Simulation summary

Formula  Case  Theory  Electron affinity [eV]
B2PN  two-dimensional crystal, uniaxial strain of +1.6% parallel to the shortest primitive vector  GGA-PBEsol  3.3
MoTe4Br  two-dimensional crystal, uniaxial strain ε_yy = +1%, y in-plane and ⊥ shortest lattice vector  GGA-PBE  3.9